Calculated properties

Compound & Symmetry & System & Theory & Result \\
\hline
Pt$_3$NaB & #191 & neutral B$_{\mathrm{i}}$ center, 30-atom simulation cell & GGA-PBE & DOS near E$_F$ (about ±0.4 eV) 0.254 states/eV per atom \\
Al$_3$Ir & #12 & (010) surface, d$_{slab}$ = 4.4 Å & GGA-PBEsol & surface energy 1.82 J/m² \\